DFT results

r2SCAN+U predicts that CrCoLiO4 [Imma] has a density ρ of 4.49 g/cm3 and an energy relative to competing phases of 95 meV per atom. r2SCAN gives Sn2MnHo [Pbam] a density ρ of 8.33 g/cm3, an energy relative to competing phases of -19 meV per atom and a density of states at the Fermi level of 0.51 per eV per atom. r2SCAN gives Lu2Fe2Cl [P63/mmc] a density ρ of 8.39 g/cm3, an energy relative to competing phases of 98 meV per atom, an energy of cohesion of 4.48 eV/atom and a density of states at the Fermi level of 0.34 per eV per atom. r2SCAN predicts that Mg3Li2Si2 [R3m] has a density ρ of 1.86 g/cm3, an energy relative to competing phases of 11 meV per atom and an energy of cohesion of 2.75 eV/atom.